{"formula": "orthorhombic MgCd2ZnS2O2", "sg": "#38", "case": "neutral Cd vacancy, relative to the pure elements, supercell of 32 atoms", "xc": "PW91", "remark": "doubtful: it includes the strain energy of another functional's geometry", "formation energy E_f [eV]": 4.74}
{"formula": "In2AlAs3", "sg": "I-4m2", "case": "neutral As vacancy (next to 4 In), 30-atom cell, from the pure elements", "xc": "MACE-MPA-0 (machine-learned potential)", "formation energy E_f [eV]": 1.83}
{"formula": "rhombohedral Ga13C2", "sg": "#166", "case": "neutral H interstitial, 30-site supercell, μ_Ga at the Ga-rich limit", "xc": "PET-OMat-S (machine-learned potential)", "formation energy E_f [eV]": 0.40}
{"formula": "orthorhombic PtPd5Si3", "sg": "#38", "case": "neutral Pd vacancy (site 2 of 3), relative to the pure elements, supercell of 36 atoms", "xc": "MACE-MPA-0 (machine-learned potential)", "formation energy E_f [eV]": 1.42}
{"formula": "trigonal Pb3SSeTe", "sg": "#156", "case": "neutral Se antisite on the Pb site (next to 3 S and 3 Se), relative to the pure elements, supercell of 24 atoms", "xc": "PBE", "remark": "doubtful: it includes the strain energy of another functional's geometry", "formation energy E_f [eV]": 2.17}
{"formula": "orthorhombic Ga3AlN4", "sg": "#38", "case": "neutral Al vacancy, relative to the pure elements, supercell of 32 atoms", "xc": "PBEsol", "formation energy E_f [eV]": 9.21}
{"formula": "rhombohedral Zr3NbC4", "sg": "#166", "case": "neutral Zr vacancy (site 2 of 2), relative to the pure elements, supercell of 32 atoms", "xc": "PBE", "formation energy E_f [eV]": 8.80}
{"formula": "NbWMoSi6", "sg": "Fmm2", "case": "neutral Si vacancy (next to 1 Mo, 3 Nb, 5 Si and 1 W), 27-atom cell, from the pure elements", "xc": "PBE", "remark": "doubtful: it includes the strain energy of another functional's geometry", "formation energy E_f [eV]": 2.87}
{"formula": "tetragonal HfTaC2", "sg": "#123", "case": "neutral Hf vacancy, relative to the pure elements, supercell of 32 atoms", "xc": "LDA", "remark": "doubtful: it includes the strain energy of another functional's geometry", "formation energy E_f [eV]": 7.54}
{"formula": "rhombohedral GeSb2S2Te2", "sg": "#160", "case": "neutral S vacancy (6-fold site), relative to the pure elements, supercell of 28 atoms", "xc": "r2SCAN", "remark": "doubtful: it includes the strain energy of another functional's geometry", "formation energy E_f [eV]": 1.58}
{"formula": "trigonal K2PtC2", "sg": "#164", "case": "neutral Pt vacancy, relative to the pure elements, supercell of 30 atoms", "xc": "MACE-MPA-0 (machine-learned potential)", "formation energy E_f [eV]": 2.29}
{"formula": "tetragonal Na5NiSO2", "sg": "#123", "case": "neutral N interstitial, relative to the pure elements, supercell of 36 atoms", "xc": "PBEsol", "formation energy E_f [eV]": 1.87}